{"compound": "orthorhombic Ca2BN2H(001)", "space_group": "Pnma, no. 62", "system": "terminated by Ca over N", "method": "DFT-r2SCAN", "outward displacement of the outermost Ca atoms relative to the slab centre [Å]": -0.25}
{"compound": "In2BiAs", "space_group": "I-42d", "system": "(110) surface, ending in In over BiAs", "method": "r²SCAN+rVV10", "outward displacement of the outermost In atoms relative to the slab centre [Å]": -0.66}
{"compound": "monoclinic ordered Cd0.5Zn0.5Se(010)", "space_group": "Cm, no. 8", "system": "terminated by CdZnSe2 over CdZnSe2", "method": "r²SCAN+rVV10", "outward displacement of the outermost Zn atoms relative to the slab centre [Å]": -0.55, "outward displacement of the outermost Cd atoms relative to the slab centre [Å]": -0.44}
{"compound": "calcium metagermanate wollastonite(010)", "space_group": "P-1, no. 2", "system": "terminated by Ge over CaO", "method": "DFT-r2SCAN", "outward displacement of the outermost Ge atoms relative to the slab centre [Å]": -0.43}
{"compound": "La5AgZn4", "space_group": "P4/mmm", "system": "(105) surface, ending in La5AgZn4 over La5AgZn4", "method": "DFT-r2SCAN", "outward displacement of the outermost La atoms relative to the slab centre [Å]": -0.06, "outward displacement of the outermost Zn atoms relative to the slab centre [Å]": -0.12, "outward displacement of the outermost Ag atoms relative to the slab centre [Å]": -0.18}
{"compound": "cubic BaPtGe(100)", "space_group": "P213, no. 198", "system": "terminated by Ge over Ba", "method": "DFT-r2SCAN", "outward displacement of the outermost Ge atoms relative to the slab centre [Å]": -0.01}
{"compound": "zircon-type hafnium silicate(101)", "system": "terminated by Hf over 2 O", "method": "DFT-r2SCAN", "outward displacement of the outermost Hf atoms relative to the slab centre [Å]": -0.36}
{"compound": "InGaO3", "space_group": "R-3", "system": "(0001) surface, ending in Ga over 3 O", "method": "DFT-r2SCAN", "outward displacement of the outermost Ga atoms relative to the slab centre [Å]": -0.78}
{"compound": "monoclinic Ba2SrSnSe4(111)", "space_group": "P2/m, no. 10", "system": "terminated by Ba2SrSnSe4 over Ba2SrSnSe4", "method": "r²SCAN+rVV10", "outward displacement of the outermost Se atoms relative to the slab centre [Å]": -0.04, "outward displacement of the outermost Sr atoms relative to the slab centre [Å]": -0.11, "outward displacement of the outermost Ba atoms relative to the slab centre [Å]": 0.05, "outward displacement of the outermost Sn atoms relative to the slab centre [Å]": -0.21}
{"compound": "ζ′-Au5Sn(10-11)", "system": "terminated by a half layer of Sn over Au", "method": "DFT-r2SCAN", "outward displacement of the outermost Sn atoms relative to the slab centre [Å]": 0.07}
{"compound": "monoclinic CoGeS(100)", "space_group": "P21/c, no. 14", "system": "terminated by S over Co", "method": "DFT-r2SCAN", "outward displacement of the outermost S atoms relative to the slab centre [Å]": -0.24}
{"compound": "paratellurite (tellurium dioxide)", "system": "(001) surface plane, terminated by O over Te", "method": "DFT-r2SCAN", "outward displacement of the outermost O atoms relative to the slab centre [Å]": -0.98}